Q: What does r2SCAN meta-GGA give for Al₄SiC₄ (P6₃mc, No. 186) ([112̄0] axis strained by +2.25%, remaining dimensions unchanged) (remark: without LO-TO splitting)?
A: The top zone-centre optical mode is 911 cm⁻¹.

Q: What does DFT (PBEsol) give for Ni₄InGe₃ (Im3̄m, No. 229)?
A: The volume per atom is 13.2 A^3/atom.